At the PET-OMat-S (machine-learned potential) level, B2 FeCo [Pm-3m, no. 221] (+4.5% biaxial (110) strain at constant perpendicular cell length) shows a ΔE vs. the undeformed cell of 56.03 meV atom⁻¹ and a mean in-plane stress σ∥ (positive = tensile) of 15.90 GPa.
According to WC, NaRuS3 [R-3] has a near-Fermi-level density of states (DOS, window half-width ≈ 0.2 eV) of 0.365 states/eV per atom.
According to HSE06 hybrid DFT, SnLiRbF6 [P312, no. 149] has a calculated minimum direct band gap of 7.975 eV.
At the HSEsol level, AuMo2 [I4/mmm, no. 139] (under 20 GPa pressure) shows a near-Fermi-level density of states (DOS, window half-width ≈ 0.2 eV) of 0.483 states/eV per atom and a mean Fermi velocity ⟨vF⟩ of 7.251 10⁵ m/s.
According to r2SCANh, CuCrCl3Br [P1] (remark: not the ground state) has a maximum atom-resolved spin moment of 2.973 μ_B.
At the DFT (PBEsol) level, FeCo4Ga5 [P4/mmm] shows a magnetization M of 0.0 Bohr magnetons per atom.
According to HSEsol, NiRu5W2 [Amm2, no. 38] (-1% (001) biaxial strain) has a calculated energy gap of 0.0 eV.
According to r2SCAN meta-GGA, Pd12WMg3 [P4/mmm, no. 123] has a volume of 15 Å³ per atom.
According to PBEsol+DMFT, Zn2GeVP4 [I-4, no. 82] has a highest long-lived on-site d-electron moment in the paramagnetic (PM) phase of 1.034 μ_B, a maximum instantaneous local moment of a d shell of 2.015 μ_B and a quasiparticle mass enhancement of 2.172.
According to HSE06 hybrid DFT, Cu3Au-type Cu3Pt (uniaxial [110] strain of -3%) has a volume of 13 Å³ per atom.
At the r2SCAN meta-GGA level, In4N3P [R3m, no. 160] shows a reflectance at 589 nm of 22.71 %, a n(589 nm) of 2.752, a k at 589 nm of 0.408, a n(193 nm) of 1.938 and a k at 193 nm of 1.722.
According to GAM, ordered MgP0.5As1.5 [Cmc2_1, no. 36] (remark: doubtful) has a static relative permittivity of 15.
According to r2SCAN meta-GGA, SnNi4 [R-3m, no. 166] has a magnetization M of 0.4 Bohr magnetons per atom.
According to r2SCAN meta-GGA, InBi2O4F [C2/m, no. 12] (+1.6% biaxial (001) strain at constant perpendicular cell length) has a 50th-percentile optical transition energy of 6.643 eV, a ΔE vs. the undeformed cell of 4.655 meV atom⁻¹ and a mean in-plane stress σ∥ (positive = tensile) of 3.673 GPa.
At the PBEsol+DMFT level, Co9ZnGa2 [P4/mmm] (at 12 GPa) shows a highest long-lived on-site d-electron moment in the paramagnetic (PM) phase of 0.683 μ_B, a maximum instantaneous local moment of a d shell of 1.523 μ_B and a quasiparticle mass enhancement of 2.110.
At the r2SCAN meta-GGA level, Co2CdMgO4 [Cmmm, no. 65] (remark: doubtful) shows an avg. NN distance rNN of 2.119 Å, a lattice parameter a of 6.110 Å, a lattice constant b of 8.983 Å and a lattice parameter c of 3.029 Å.
At the r2SCAN meta-GGA level, Cs2IrF6 [Fm-3m] (+1% biaxial strain in the (111) plane) shows a DOS spin polarization near EF of -100 %, a maximum atom-resolved spin moment of 0.718 μ_B and a mean in-plane stress σ∥ (positive = tensile) of 0.277 GPa.
At the r2SCAN meta-GGA level, Be2BO3H [R-3c, no. 167] (-1.5% (0001) biaxial strain) shows a reciprocal of the direction-averaged inverse hole effective mass of 1.463 m₀, a ΔE vs. the undeformed cell of 6.141 meV atom⁻¹ and a mean in-plane stress σ∥ (positive = tensile) of -6.618 GPa.
According to DFT-LDA, an ultrathin sheet of ordered SnSe0.75Te0.25 has a reciprocal of the direction-averaged inverse hole effective mass of 0.173 m₀.
According to EAM (force field), Cu5AgNi2 [C2/m, no. 12] (+2% (010) biaxial strain) has a volume of 13 Å³ per atom.
According to OFR2, Pt2Si3 [P6_3/mmc, no. 194] (+1% strain along [11-20], no Poisson relaxation) has a near-Fermi-level density of states (DOS, window half-width ≈ 0.2 eV) of 0.290 states/eV per atom.
At the OFR2 level, ordered KBr0.8I0.2 [C2/m, no. 12] shows an effective mass of electrons of 0.38 m₀.
At the HSE06 hybrid DFT level, PtCo5TaTi [Pmm2, no. 25] shows a Debye temperature from elastic constants of 519.7 K.
At the r2SCAN+D3(BJ)-ATM level, SnCuPtSc [F-43m, no. 216] shows a volume of 17 Å³ per atom.